First-principles data

According to DFT (r2SCAN), the (10-10) Co2Ga2Ge surface in P-3m1 (3.4 Å thick) has a surface energy of 1.89 J/m². According to HSEsol, the (10-10) GdAgSi surface in P-62m (18.1 Å thick) (remark: doubtful: it includes the strain energy of another functional's geometry) has a surface energy of 1.62 J/m². At the PET-OMAD-S (machine-learned potential) level, the (101) surface of HfV2Ga4 in I4/mmm (12.0 Å film) shows a surface energy of 1.54 J/m². According to DFT (PBEsol), the (110) V4CrMn surface in P4/mmm (6.1 Å thick) has a surface energy of 3.23 J/m². According to PET-OMat-S (machine-learned potential), the (100) BaSrCdAs2 surface in Cmc21 (6.7 Å thick) has a surface energy of 0.71 J/m². At the r²SCAN+D3(BJ) level, the (100) MgCdZn2O4 surface in I-4m2 (8.8 Å thick) (remark: doubtful: it includes the strain energy of another functional's geometry) shows a surface energy of 0.97 J/m². According to DFT (r2SCAN), the (11-20) Mg4IrPtSi2 surface in P-6m2 (10.5 Å thick) has a surface energy of 1.34 J/m². At the N12 level, the (100) MgY4In3 surface in I4/mmm (10.5 Å thick) (remark: doubtful: it includes the strain energy of another functional's geometry) shows a surface energy of 1.11 J/m². At the hybrid DFT (HSE06) level, the (010) PuOsB4 surface in Cmmm (9.4 Å thick) (remark: not the ground state; doubtful: it includes the strain energy of another functional's geometry) shows a surface energy of 2.75 J/m². According to DFT (PBEsol), the (010) Ca2MgSbBi surface in Cmc21 (8.7 Å thick) has a surface energy of 0.60 J/m². According to DFT (r2SCAN), the (100) SrRh2SiAs surface in I4mm (6.2 Å thick) has a surface energy of 1.25 J/m². At the r²SCAN+SOC level, the (001) Ag2Al surface in C2/c (4.6 Å thick) (remark: doubtful: it includes the strain energy of another functional's geometry) shows a surface energy of 0.87 J/m².